Simulation summary

## baddeleyite-type TaNO, (1 0 0) surface plane, thickness t = 9.8 Å
WC results
CBM depth below vacuum: 4.99 eV

## La2AuP2O (C2/m), (1 1 0) surface plane, thickness t = 8.0 Å
r²SCAN results
CBM depth below vacuum: 2.53 eV

## CrSeI (Pmmn), 2D sheet, 1 monolayer
r²SCAN results
CBM depth below vacuum: 5.41 eV

## La2Ni2O5 (P4_2/m), (1 1 0) surface plane, thickness t = 9.3 Å
PBEsol results
CBM depth below vacuum: 2.10 eV

## MgAc2O4 (I4/mmm), (100) surface, 7.9 Å film
PBEsol results
CBM depth below vacuum: 1.55 eV

## NaSrBi, (10-10)-cut slab, film thickness ~7 Å, plane indexed on the ordered lattice, Ca replacing the outermost Sr atoms
PBEsol+D3(BJ) results
CBM depth below vacuum: 3.25 eV

## chromic iodide (CrI3), Ti-on-Cr substitution in a sheet, 1-in-8 replacement
r²SCAN results
CBM depth below vacuum: 4.74 eV

## Cu2ZnI4 (I-42m), (1 0 1) surface plane, thickness t = 5.3 Å
HSE06 results
CBM depth below vacuum: 2.56 eV

## K2PbSSe (P2_1/m), (0 1 0) surface plane, thickness t = 6.5 Å
HSE06 results
CBM depth below vacuum: 1.45 eV

## barium hexafluorostannate (BaSnF6) (Fm-3m), (0 0 1) surface plane, thickness t = 4.5 Å
TASK results
CBM depth below vacuum: 0.93 eV

## Cr2Ag2SbS6 (C2/m), (0 1 0) surface plane, thickness t = 10.7 Å
TM results
CBM depth below vacuum: 4.44 eV

## rubidium hexaiodopalladate(IV) (Rb2PdI6) (I4/m), (1 0 1) surface plane, thickness t = 6.3 Å
mTASK results
CBM depth below vacuum: 4.71 eV

## Cd2ZnSe3, (110)-cut slab, ~8 Å thick ({21-30} of the parent hexagonal lattice)
HSE06 results
CBM depth below vacuum: 3.76 eV

## CdAl4As4Se (R3m), (11-20) surface plane, thickness t = 8.1 Å
r²SCAN results
CBM depth below vacuum: 3.95 eV

## Li2TlCl3, (010) film, about 8 Å thick (on the ordered crystal's own axes), with Cs for the outermost Tl
r²SCAN results
CBM depth below vacuum: 1.32 eV

## Pb3S2I2 (C2/m), (001) surface, 16.2 Å film
WC results
CBM depth below vacuum: 4.00 eV

## RbBaBr3 (Pmmn), (100) surface, 9.8 Å film
HSE12s results
CBM depth below vacuum: 1.91 eV

## CaAg2S2 (P-3m1), (11-20) surface plane, thickness t = 6.2 Å
HSE06 results
CBM depth below vacuum: 3.31 eV

## SnGe4Se2Te3 (R3m), (11-20) surface plane, thickness t = 4.1 Å
r²SCAN results
CBM depth below vacuum: 3.95 eV

## LiSeAsS (Cm), (0 1 0) surface plane, thickness t = 5.3 Å
r²SCAN results
CBM depth below vacuum: 3.76 eV

## LaZnSi (I-4m2), (1 0 0) surface plane, thickness t = 4.2 Å
r²SCAN results
CBM depth below vacuum: 2.78 eV

## ordered BaSe0.5Te0.5 (Pmmn), (1 0 0) surface plane, thickness t = 11.9 Å
TASK results
CBM depth below vacuum: 1.12 eV

## Zn2OS (I-42d), (1 1 0) surface plane, thickness t = 5.2 Å
HSE12 results
CBM depth below vacuum: 3.43 eV

## SrCa2Te3 (P-3m1), (10-10) surface, 11.8 Å film
LDA results
CBM depth below vacuum: 2.67 eV

## AuGaS2 (Cc), (0 1 0) surface plane, thickness t = 4.2 Å
EV93 results
CBM depth below vacuum: 3.21 eV

## Pb3SnSe4 (C2/m), (010) surface, 4.3 Å film
r²SCAN results
CBM depth below vacuum: 3.20 eV

## KCrOsO6 (P312), (11-20) surface plane, thickness t = 7.6 Å
LDA results
remark: not the ground state
CBM depth below vacuum: 5.34 eV

## Ag2CdSiS4 (I-42m), (1 0 0) surface plane, thickness t = 8.3 Å
HSE12 results
CBM depth below vacuum: 5.20 eV

## BeHgS2 (Pmn21), (100) surface, 7.4 Å film
LDA results
CBM depth below vacuum: 4.40 eV

## lapieite (CuNiSbS3), (0 0 1) surface plane, thickness t = 12.1 Å
HSE06 results
CBM depth below vacuum: 4.00 eV

## LiTbSe2 (R-3m), (11-20) surface plane, thickness t = 4.0 Å
HSE06 results
CBM depth below vacuum: 2.48 eV

## Hf2Sn3Se10 (C2/m), 2D sheet, 1 monolayer
HSE03 results
remark: doubtful
CBM depth below vacuum: 6.03 eV